compound  system  functional  remark  ¹⁷O C_Q [MHz]  EFG asymmetry parameter η
low-density non-crystalline InGaZnO<sub>4</sub> (mass density 5.53 g/cm³)  O atom (bonded to 1 In, 1 Ga and 2 Zn; 2.50 Å from the defect) at interstitial H (charge -1; as H on metal; nearest metals Zn at 1.7 Å, Ga at 1.8 Å, Zn at 2.2 Å, Ga at 2.9 Å and Ga at 3.1 Å)  r2SCAN  such values missed their lab check; a learned potential made the glass; usually not the lowest form at this charge  3.51  0.60